Within LAK, the orthorhombic TlTaS3(010) surface (#62) (5.3 Å thick) (remark: doubtful: it includes the strain energy of another functional's geometry) is found to have a surface energy of 0.37 J/m2. the rutile IrO2(100) surface (11.2 Å thick) was studied in DFT-PBEsol, where its density of states within about 0.2 eV of the Fermi level equals 0.782 states/eV per atom. Within DFT (r2SCAN), a neutral niobium-on-titanium antisite (next to 8 Si and 4 Ti) in orthorhombic NbTi3Si4 (#47) (32 atoms per supercell, pure elements as reference) is found to have a formation energy of 0.34 eV. the NaCl-type SrTe(001) surface (13.4 Å thick) was studied in DFT (r2SCAN), where its ionization energy equals 4.75 eV.